ferroelectric LiTaO3 (space group R3c), Li vacancy
functional: HSE
remark: further charges may be stable
(+2/+1) double donor level above the valence band: 0.81 eV
(+2/+1) double donor level below the conduction band: 4.59 eV
(+1/−1) transition level above the valence band: 0.87 eV
(+1/−1) transition level below the conduction band: 4.54 eV